crystal & space group & case & theory & remark & result \\
\hline
adsorbed atomic H on clean monoclinic ZrO2(001) & - & areal density of adsorbates: 0.93 nm⁻² & r2SCAN+rVV10 & the surface is metastable, as it has a lower form & shortest H_ads–O_surf bond distance 0.97 Å \\
indium gallium zinc oxide (ZnInGaO4) & No. 160 & Pt_{In} defect, orientationally averaged, ordered configuration, 1×10²⁰ cm⁻³ defects in the +1 charge state, without scattering by free carriers & r2SCAN + T-matrix and Boltzmann transport & this method missed its lab check on dopants that give free carriers; the defect's scattering is probably a little low; the real, disordered material conducts heat much less well; probably a little high, from the phonon mesh & drop in κ_lat at room temperature 8.6 %; excess thermal resistivity at room temperature 3.8 m K/kW \\
monoclinic hafnia & No. 14 & W_{Hf} defect, q = -1, S = 3/2, approximately C1 symmetry & PBEsol on HSE06 geometries & - & total net spin on hafnium atoms 0.21 electrons; total net spin on oxygen atoms 0.73 electrons; total net spin on tungsten atoms 2.06 electrons \\
Si adatom layer on the (10-15) face of ruthenium & - & simulation cell of 1.35 nm² in the surface plane & rev-vdW-DF2 & - & Φ at 14.8 adsorbates per nm² 4.84 eV; average Bader charge per adsorbate at a coverage of 14.8 nm⁻² 0.26 e \\
the gas-phase reaction SiBr3CH3 → SiBr2CH2 + HBr & - & - & RPBE//PBE0-D3(BJ) & - & reaction enthalpy Δ_rH at T = 298 K 288.6 kJ/mol \\
free-standing (101) slab of polar orthorhombic (Pca21) Hf0.5Zr0.5O2 with 12 cation layers & - & bare faces, alternately stacked Hf and Zr planes, polar direction parallel to c & r2SCAN+rVV10 & not checked against measurements; it may have no barrier to the lower form; only metastable & d_1,2 (cation layers numbered from the P+ surface) 1.346 Å; d_2,3 (cation layers numbered from the P+ surface) 2.061 Å; d_3,4 (cation layers numbered from the P+ surface) 1.715 Å; d_4,5 (cation layers numbered from the P+ surface) 1.850 Å; d_5,6 (cation layers numbered from the P+ surface) 1.831 Å; d_6,7 (cation layers numbered from the P+ surface) 1.836 Å \\
titanium nitride (TiN) & No. 225 & (375) face, unreconstructed, vicinal to N-ended (111), lowest-energy edge termination in PBEsol at midway chemical potentials, whose least coordinated atom is N with 3 neighbours, with 1 fewer N atom per period than the crystal and its terraces would have & RPBE on rescaled PBEsol geometries & not checked against measurements & surface formation energy (chemical potentials midway between the pure elements' limits) 2.24 J m-2 \\
amorphous Ta75Si25 (a-Ta75Si25) & - & non-spin-polarized DFT & r2SCAN meta-GGA & not checked against measurements; a learned potential made the glass; rough, from one cell & bulk modulus 210 GPa \\
O-doped wurtzite Al0.75Sc0.25N with O on 12.5% of anion sites and charge-compensating vacancies on 4.17% of cation sites & - & zero stress, one Al34Sc12N42O6 special quasirandom structure (SQS) & r2SCAN+rVV10 & this method missed its lab check & kt2 (electromechanical coupling) 14.2 % \\
α-cristobalite SiO2(101) with 4.9 Q³ silanols/nm² & - & surface O atom (bonded to Si, and to Zr of the adsorbate; 0.4 Å below the adsorbate-free surface's top heavy atom) beside the adsorbed product of the step O-Zr(C5H5)(NMe2)2* + H2O → O-Zr(C5H5)(NMe2)(OH)* + HNMe2 (earlier: ZrCp(NMe2)3 binds at O-H and loses NMe2 as HNMe2), adsorbed at an areal density of 0.61/nm² & r2SCAN ΔSCF on r2SCAN+rVV10 geometries & its lab check passed, but had no case like this; the product may have lower forms & E_B(O 1s) (adsorbate-free surface E_vac = 0, calibrated to one experimental line) 536.47 eV; O 1s core-level shift with respect to the substrate line -1.50 eV; initial-state term of ΔE_B(O 1s) relative to the substrate line -0.70 eV; final-state (screening) contribution to the O 1s binding energy shift from the substrate line -0.80 eV \\
HfO2 (polar orthorhombic, No. 29) doped with Lu and Nb on 12.5% and 12.5% of the cation sites respectively & - & zero stress, one Hf24Lu4Nb4O64 special quasirandom structure (SQS) & HSE06 hybrid DFT & not checked against measurements & calculated band gap E_g (counting any defect levels) 4.66 eV \\
silicon carbide (SiC) & No. 186 & cleavage fracture on (01-12) planes, 4H polytype, cut dividing one atomic layer between the two surfaces, both C-terminated & r2SCAN meta-GGA & this cut was chosen for its relaxed work, and a flat one may break fewer bonds & tensile stress across the cleavage plane when rigidly opened by 0.15 Å 37.0 GPa; tensile stress across the cleavage plane when rigidly opened by 0.3 Å 59.7 GPa; tensile stress across the cleavage plane when rigidly opened by 0.45 Å 71.8 GPa; tensile stress across the cleavage plane when rigidly opened by 0.6 Å 76.5 GPa; tensile stress across the cleavage plane when rigidly opened by 0.68 Å 76.8 GPa; tensile stress across the cleavage plane when rigidly opened by 0.8 Å 74.6 GPa \\
pristine NiSi(010) in the Pnma setting with b as the smallest lattice parameter & - & C atom (bonded to 3 H and C) of intact adsorbed Pt(MeCp)Me3, adsorbed at an areal density of 0.89/nm² & PBEsol ΔSCF on r2SCAN+rVV10 geometries & its lab check passed, but had no case like this; the thin slab distorts; the surface is metastable, as it has a lower form; partly dissociated, with a bond stretched by over 18%; at best metastable, as a reacted form is lower; a charge-transfer final state, so the main line may lie higher & C 1s core-level binding energy (CLBE, Fermi-level reference, aligned to one measured peak) 285.20 eV \\
non-polar orthorhombic (Pbcn) HfO2 with N on 3.12% of the anion sites and compensating vacancies on 1.56% of the O sites & - & Hf32O61N2 cell at its equilibrium lattice parameters & HSE06 on r2SCAN+rVV10 geometries & not checked against measurements & ΔE vs. Pca2_1 30.3 meV per formula unit \\
Si(100)-(2×1), with one H on each dimer atom & - & etch step Br2(g) → Br (on its neighbour Si) + Br (on the site's own Si), with the surface's Si-Si parted (the first reaction of Br2 near the Si-Si back bond of (*Si)2(*SiH)SiH), 1.18 nm² cell & transition-state theory on r2SCAN+rVV10 & this method missed its lab check on barriers; another bond may react more easily & log10 of the reaction rate per free site (s⁻¹) from the gas at 1 Torr and 25 °C 0.7; log10 of the reaction rate per free site (s⁻¹) from the gas at 1 Torr and 250 °C 1.4; log10 of the reaction rate per free site (s⁻¹) from the gas at 1 Torr and 600 °C 1.9; base-10 logarithm of the forward rate constant in s⁻¹ at 25 °C, with the adsorbed state as the initial state 5.3; base-10 logarithm of the forward rate constant in s⁻¹ at 250 °C, with the adsorbed state as the initial state 8.4; base-10 logarithm of the forward rate constant in s⁻¹ at 600 °C, with the adsorbed state as the initial state 10.0 \\
single layer of NbOI2-type NbOCl2 & - & +2% in-plane biaxial strain, relaxed starting from a polar phase & PBEsol with spin-orbit coupling & not checked against measurements & valence band maximum relative to the vacuum above (at X) -5.888 eV; CBM energy at the Y point referenced to the top-surface vacuum level -4.970 eV \\
Mg_In + H near the interface of amorphous HfO2 on amorphous In3GaZn2O8 & - & 3.2 angstroms inside the In3GaZn2O8 (amorphous) from interface 1 & HSE06 hybrid DFT & one site in one model; not checked against measurements & energy required to remove the H atom to a free neutral atom at fixed defect charge 0 4.57 eV; energy required to remove the H atom to a free atom, with the Fermi level at the VBM of amorphous In3GaZn2O8 4.72 eV; H binding energy with E_F at midgap of a-In3GaZn2O8 (free-atom reference, positive = bound) 4.15 eV; dissociation energy for release of a free H atom, E_F = E_CBM of a-In3GaZn2O8 3.02 eV \\
amorphous Si3N4 with surface concentrations [F] = 4.3 nm⁻² and [NH] = 4.3 nm⁻² & - & etch step (*N)2SiF2 + HF(g) + HF(g) → (*N)SiF3 + *NH + HF(g) (HF breaking the Si-N back bond, with a second HF as the proton's relay; once the site has reacted with 1 HF), attack on the 1.72 Å bond of the Si with pre-reaction bonds to F (1.58, 1.58 Å) and N (1.72, 1.74 Å), in a cell of 1.16 nm² & HSE06-D3(BJ)//r2SCAN+rVV10 & not checked against measurements; a better way to the gas may need less; its edge-sharing tetrahedra may be unusually reactive; one patch of a glass that a learned potential made; one site of one small amorphous model; the surface is metastable, as it has a lower form & energy required to desorb the volatile reaction product 0.72 eV \\
Gd+Nb co-substituted HfO2 with the tetragonal P42/nmc structure (cation-site fractions: 12.5% Gd, 12.5% Nb) & - & zero stress, one Hf24Gd4Nb4O64 special quasirandom structure (SQS) & r2SCAN+rVV10 & - & ECN(O) 3.1; mean interatomic distance from O to its bonded neighbors 2.123 Å \\
Ta(N(CH3)2)(NH3)* → Ta(NH3)* + N(CH3)2* on the N-terminated ε-TaN(10-11) surface & - & - & rev-vdW-DF2 & - & d(Ta–N) at the transition state for the bond being cleaved 2.94 Å; transition-state imaginary-mode wavenumber with immobile slab atoms, sign dropped 93 1/cm; net QTAIM charge on the adsorbate in the transition state 0.59 e; ΔZPE‡ (forward) -0.02 eV \\
Al(CH3)2I on Mo(321) & - & - & optB88-vdW//rev-vdW-DF2 & the same calculation in rev-vdW-DF2 missed its lab check; some starts fell apart, so it may be short-lived & chemisorption or physisorption energy (negative if bound) -3.02 eV; E_f (vs. Al(s), CH4(g), HI(g), H2(g)) -2.95 eV \\
NiAl(100) slab with one F atom substituted at the Ni site 1.4 Å below its Al-terminated surface & - & off-site relaxation of F & RPBE on rescaled rev-vdW-DF2 geometries & the same calculation in rev-vdW-DF2 missed its lab check on pure metals; metastable, as the impurity lies over 1 eV lower away from the site & E_segr from a like site at 4.3 Å depth to this site (negative if exothermic) -0.11 eV \\
breakdown of WO(C2H5)Cl3 already adsorbed on tungsten (110) into WOCl3* and C2H5* & - & - & RPBE//rev-vdW-DF2 & a lower path, on which other bonds change too, may exist; only an estimate, as no saddle converged & E_a from the adsorbed reactant 1.02 eV \\
the gas-phase reaction Al(NHMe)3 → AlH(NHMe)2 + HN=CH2 & - & - & transition-state theory on PBE0-D3(BJ) & not checked against measurements; the saddle lies below the separated products & log10[k∞(200 °C)/s⁻¹] -7.7; log10[k∞(300 °C)/s⁻¹] -4.1; log10[k∞(400 °C)/s⁻¹] -1.5 \\